r2SCAN+rVV10 predicts that layered h-ZnO (constrained to planar sheets) (film constrained in plane to the (0001) net of the wurtzite phase, equibiaxial strain 0%) (remark: not checked against measurements) has a unit-cell edge length a of 3.225 angstrom and a cell length c of 4.827 angstrom. r2SCAN meta-GGA gives wurtzite AlN with 16.7% Mg and 16.7% Hf on the cation sublattice ((0001)-oriented film at 0% biaxial strain, single Al32Mg8Hf8N48 special quasirandom structure) (remark: not checked against measurements) a unit-cell edge length a of 3.239 angstrom and a cell length c of 5.046 angstrom. r2SCAN meta-GGA gives Ca+Zr co-substituted rocksalt Al0.75Sc0.25N (cation-site fractions: 4.17% Ca, 4.17% Zr) (zero stress, one Al32Sc12Zr2Ca2N48 special quasirandom structure (SQS)) (remark: not checked against measurements) a unit-cell edge length a of 4.242 angstrom. r2SCAN+rVV10 gives polar orthorhombic (Pca21) HfO2 with Si on 6.25% of the cation sites ((001)-oriented film at -2% biaxial strain, single Hf30Si2O64 special quasirandom structure) (remark: not checked against measurements) a unit-cell edge length a of 5.165 angstrom, a lattice constant b of 4.888 angstrom and a cell length c of 5.084 angstrom. DFT-LDA predicts that rutile TiO2 with 1 Mg for Ti and 1 O vacancy in 8 formula units (lowest arrangement found, (110) film at +2% biaxial strain, space group P1, the ideal rutile cell's axes a ≤ b) (remark: not checked against measurements; for one orientation of the dopants) has a unit-cell edge length a of 4.576 angstrom, a lattice parameter b of 4.591 angstrom, a unit-cell dimension c of 3.011 angstrom, a cell volume per formula unit of 31.63 Å3 and a maximum deviation from 90° of the angles between lattice vectors of 0.3 °. r2SCAN meta-GGA gives cubic rocksalt (B1) Al0.83Sc0.17N with 16.7% gallium substitution on the cation sublattice (zero stress, one Al32Sc8Ga8N48 special quasirandom structure (SQS)) a unit-cell edge length a of 4.161 angstrom. DFT-LDA predicts that perovskite-phase CaHfO3 ((001)-oriented film under +1% biaxial strain, space group P21/m, pseudocubic setting with a ≤ b) (remark: not checked against measurements) has a unit-cell edge length a of 3.977 angstrom, a lattice parameter b of 3.977 angstrom, a unit-cell dimension c of 3.918 angstrom, a cell volume per formula unit of 61.92 Å3, a mean octahedron–anion–octahedron bond angle of 145.3 ° and a maximum deviation from 90° of the angles between lattice vectors of 2.1 °. DFT (PBEsol) gives cubic (zinc blende) GaN with 18.8 cation% substitutional Zn and compensating N vacancies (6.25% of N sites) (zero stress, one Ga39Zn9N45 special quasirandom structure (SQS)) (remark: not checked against measurements) a unit-cell edge length a of 4.541 angstrom. DFT-LDA gives rutile-phase TiO2 containing 1 Y and 1 Ta in place of Ti atoms per 8 formula units (lowest-energy config. found, stress = 0, SG Cm, ideal rutile axes, a ≤ b) (remark: not checked against measurements) a unit-cell edge length a of 4.650 angstrom, a lattice parameter b of 4.650 angstrom, a unit-cell dimension c of 3.004 angstrom, a cell volume per formula unit of 32.47 Å3 and a maximum deviation from 90° of the angles between lattice vectors of 1.6 °. HSE06 hybrid DFT gives Pca2_1 ZrO2:La with 6.25% La on the cation sublattice and 1.56% compensating plus 1.56% uncompensated V_O on the O sublattice (zero stress, one Zr30La2O62 special quasirandom structure (SQS)) (remark: not checked against measurements) a unit-cell edge length a of 5.294 angstrom, a lattice constant b of 5.078 angstrom and a cell length c of 5.124 angstrom. DFT-LDA gives charge-compensated Al/Si co-doped polar orthorhombic Hf0.5Zr0.5O2 (Pca2_1) with Al on 6.25% and Si on 3.12% of cation sites and vacancies on 1.56% of O sites (zero stress, one Zr15Hf14Al2SiO63 special quasirandom structure (SQS)) (remark: not checked against measurements; the polar phase is strongly distorted) a unit-cell edge length a of 5.180 angstrom, a lattice constant b of 4.952 angstrom and a cell length c of 4.995 angstrom. r2SCAN meta-GGA predicts that wurtzite Al0.67Sc0.33N with 16.7% Ga on the cation sublattice ((0001)-oriented film at -1% biaxial strain, single Al24Sc16Ga8N48 special quasirandom structure) (remark: not checked against measurements) has a unit-cell edge length a of 3.240 angstrom and a cell length c of 5.123 angstrom.